We ran r2SCAN+rVV10 on ordered MgSn0.5Ge0.5N2(120) surface (space group Pmn2_1) and found that its γ_surf is 1.9 J/m². We ran r2SCAN meta-GGA on Mg2NiGe2(20-1) surface (space group C2/m) (non-spin-polarized) and found that its γ_surf is 0.8 J/m². When Cu3NbSe2S2(111) surface (space group Cmm2) is calculated with r2SCAN meta-GGA, the γ_surf is 0.6 J/m². We ran r2SCAN meta-GGA on Y3Al(221) surface (space group Pm-3m) and found that its γ_surf is 1.1 J/m². We ran r2SCAN meta-GGA on Mg6Cu16Si7-type Ta6Ni16Ge7(331) surface (non-spin-polarized) and found that its γ_surf is 2.2 J/m². When Nb5Mo(31-2) surface (space group C2/m) is calculated with r2SCAN meta-GGA, the γ_surf is 2.5 J/m². We ran r2SCAN+rVV10 on Pt2Al3(11-20) surface (space group P-3m1) and found that its γ_surf is 1.8 J/m². When CdAlBiTe(11-20) surface (space group R3m) is calculated with r2SCAN meta-GGA, the γ_surf is 0.3 J/m². When Ti4SiC2(023) surface (space group Cmcm) is calculated with r2SCAN+rVV10, the γ_surf is 2.6 J/m². We ran r2SCAN meta-GGA on Mg4ZnAl3Cr4S16(111) surface (space group P2/m) and found that its γ_surf is 0.7 J/m². We ran r2SCAN meta-GGA on the (111) surface of Rb2SeCl4 (space group P4/mmm) and found that its γ_surf is 0.1 J/m². We ran r2SCAN meta-GGA on CuAu3(211) surface (space group Pm-3m) and found that its γ_surf is 1.1 J/m². We ran r2SCAN meta-GGA on rock-salt KCl(110) surface (space group Fm-3m) and found that its γ_surf is 0.2 J/m². Measurements on KCl (Fm-3m) find a mean surface energy of 0.11 J/m² (298 K). We ran r2SCAN meta-GGA on NbIr3(221) surface (space group Pm-3m) and found that its γ_surf is 3.1 J/m². We ran r2SCAN meta-GGA on Hf2In(321) surface (space group I4/mcm) (remark: perhaps lowered by a distortion) and found that its γ_surf is 1.6 J/m². When Ti3TaN2(130) surface (space group Cmcm) is calculated with r2SCAN meta-GGA, the γ_surf is 2.5 J/m². We ran r2SCAN meta-GGA on Pd5Si2(111) surface (space group C2/c) and found that its γ_surf is 1.4 J/m². When β-BiAsO4(101) surface is calculated with r2SCAN+rVV10, the γ_surf is 0.8 J/m². When Na2AgF4(11-2) surface (space group P2_1/c) is calculated with r2SCAN meta-GGA, the γ_surf is 0.4 J/m². We ran r2SCAN+rVV10 on CdIn2Ga2P4Se(11-26) surface (space group R3m) and found that its γ_surf is 0.9 J/m². We ran r2SCAN meta-GGA on Fe7PdSe16(21-31) surface (space group R-3) and found that its γ_surf is 0.6 J/m². We ran r2SCAN+rVV10 on the (121) surface of Zr2In3 (space group P4/m) and found that its γ_surf is 1.4 J/m². We ran r2SCAN meta-GGA on Sr2Sn(100) surface (space group Pnma) and found that its γ_surf is 0.6 J/m². We ran r2SCAN meta-GGA on the (110) surface of Ti4MnSb2 (space group I4/mcm) and found that its γ_surf is 1.0 J/m².